First-principles data

Compound, Symmetry, Functional, Result
P2 Ru4 Y1, P4₂/mnm, PET-MAD-S 1.6 (machine-learned potential), G_Hill 55.30 GPa; Young's modulus E in the Hill approximation 150.9 GPa; elastic tensor component C11 262.8 GPa; elastic tensor component C12 196.9 GPa; elastic tensor component C13 114.2 GPa; elastic tensor component C33 294.5 GPa
ordered Al₀.₇₅Ga₀.₂₅Sb₀.₅As₀.₅, Cmm2, PET-MAD-S 1.6 (machine-learned potential), G_Hill 33.23 GPa; Young's modulus E in the Hill approximation 83.69 GPa; frequency of the highest optical mode at Γ in the computed cell 352.1 1/cm; energy relative to the composition-weighted average of Al₃GaSb₄ and Al₃GaAs₄ in their P4̄3m forms 32.83 meV atom⁻¹; isotropic Poisson ratio (VRH) 0.259; Vickers hardness (empirical model) 5.018 GPa
SrCuO4, P-1, DFT-PBEsol, G_Hill 26.97 GPa; Young's modulus E in the Hill approximation 71.52 GPa; isotropic Poisson ratio (VRH) 0.326; polycrystalline P-wave velocity 4.760 km s⁻¹; polycrystalline transverse sound velocity 2.418 km s⁻¹
chalcopyrite BeSiAs₂, -, MACE-MPA-0+D3(BJ) (machine-learned potential), G_Hill 45.21 GPa; Young's modulus E in the Hill approximation 115.9 GPa; elastic tensor component C11 127.4 GPa; elastic tensor component C12 70.44 GPa; elastic tensor component C13 69.74 GPa; elastic tensor component C33 121.9 GPa